formula; symmetry; case; method; result; experimental value
ScGaAlN3; I4mm; +1.6% uniaxial strain along [001]; HSE06; theoretical direct gap E_g,dir 2.001 eV; -
intermetallic IrAuIn2; #225; -; PBEsol; ⟨ρλ⟩ (orientational average) 9.277 10⁻¹⁶ Ω m²; -
Ti5VC6 (titanium vanadium carbide); #164; -; r²SCAN+rVV10; cell volume per atom 9.9 Å³ per atom; -
intermetallic Zr2Ga; #194; -; r2SCAN; theoretical band gap 0.00 eV; Zr2Ga (C16, I4/mcm): band gap 0 eV (a metal, no gap)